Simulation summary

1. amorphous InGaZnO4 of low density (5.24 g/cm³), O atom (neighbours Zn at 2.02 Å (which has 4 O), In at 2.07 Å (6 O), Zn at 2.14 Å (5 O), In at 2.18 Å (4 O); 5.28 Å from the defect) at an O vacancy holding one H (charge 0; as H on metal; the missing O was bonded to 2 Ga and 1 Zn; nearest metals Ga at 1.7 Å, Zn at 2.0 Å, Ga at 2.3 Å, Zn at 3.0 Å and Zn at 3.4 Å): HSE06 on r²SCAN geometries (remark: a learned potential made the glass; it may ionize in a larger cell; this form is never the stable one in HSE06) local s spin magnetization inside the PAW sphere 0.008 electrons, l = 1 projected spin population in the atom's PAW augmentation sphere 0.073 electrons